Calculations on a complex of an As substitutional on N and a Mg substitutional on Ga in gallium nitride (GaN) (charge 0, spin 1/2, about C3v symmetry, nucleus: Ga with 3 N at 1.92 to 1.94 Å and 1 As at 2.29 Å, 2.29 Å from the atom with the most spin, mean of 3 alike) with PBEsol on HSE06 geometries yield an e²qQ/h for ⁶⁹Ga of 10.9 MHz and an integrated spin magnetization in the atom's Voronoi volume of 0.016 electrons.
Calculations on a complex of a Fe substitutional on Ga and a Ge substitutional on Ga in monoclinic Ga₂O₃ (charge 0, spin 2, on the Ga site with 4 O at a mean 1.84 Å and the Ga site with 6 O at a mean 2.00 Å, about C1 symmetry, nucleus: Ga with 4 O at 1.81 to 1.86 Å, 3.36 Å from the atom with the most spin) with PBEsol on HSE06 geometries yield an e²qQ/h for ⁶⁹Ga of 17.6 MHz and an integrated spin magnetization in the atom's Voronoi volume of 0.007 electrons.